Crystal; Space group; lab value; Functional; Result
LiGaTe₂ (lithium gallium telluride); P3̄m1; -; r²SCAN+rVV10; "density 4.75 g/cm³; cohesive energy 3.01 eV/atom; states at Fermi level 0.012 per eV per atom"
W2MoS6; P63/mcm; -; r²SCAN+rVV10; "density 6.61 g/cm³; energy above competing phases 3 meV/atom; cohesive energy 5.52 eV/atom"
Nb₅Ba₂O₉; P4/mmm; -; r2SCAN; "density 6.86 g/cm³; energy above competing phases -11 meV/atom; cohesive energy 6.68 eV/atom; states at Fermi level 0.14 per eV per atom"
PtO₂ (platinum dioxide); Cmce; PtO2 (P-3m1): density = 10.2 g/cm³; rev-vdW-DF2; "density 10.21 g/cm³; energy above competing phases 57 meV/atom"